Computed values

According to r2SCAN+rVV10, the etch step (*Ge)(*GeH)(*Si)Si(OH) + H2O(g) + H2O(g) → (*Ge)(*Si)Si(OH)2 + *GeH2 + H2O(g) (H2O breaking the Si-Ge dimer bond, with a second H2O as the proton's relay) on Si₀.₅Ge₀.₅(100) with each Si–Ge dimer capped by OH at Si and H at Ge, alternating sides along the row (initial d(Si–O) = 1.66 Å, d(Si–Si) = 2.36 Å, d(Si–Ge) = 2.40 and 2.46 Å at the reacting Si, 2.46 Å bond cleaved, 1.22 nm² supercell) (remark: one random arrangement of the alloy) has a ΔE_ZPE (coadsorption of both molecules, before reaction) of 0.20 eV.
According to r2SCAN+rVV10, the etch step (*O)3SiF + HF(g) + NH3(g) → (*O)2SiF2 + *OH + NH3(g) (HF breaking the Si-O back bond, with NH3 as the proton's relay) on SiO₂(101) (α-cristobalite) with a surface hydroxyl density of 4.9 nm⁻² in the form of single silanols (surface area of 1.63 nm² per cell) (remark: a proton is already shared or passed in the adsorbed state) has a ZPVE correction to the pre-reaction co-adsorption energy of both molecules of 0.20 eV.
At the r2SCAN+rVV10 level, the etch step (*N)2(*NH)Si(NH2) + HF(g) + HF(g) → (*N)2SiF(NH2)···*NH2 + HF(g) (HF adding across the Si-N back bond (to *NH), with a second HF as the proton's relay) on a-Si₃N₄ with 4.3 NH₂/nm² and 4.3 NH/nm² (Si centre, initial d(Si–N) = 1.71, 1.71, 1.81, 1.85 Å, 1.16 nm² cell) (remark: a proton is already shared or passed in the adsorbed state; one patch of a glass that a learned potential made; one site of one small amorphous model; the surface is metastable, as it has a lower form) shows a ΔE_ZPE (coadsorption of both molecules, before reaction) of 0.19 eV.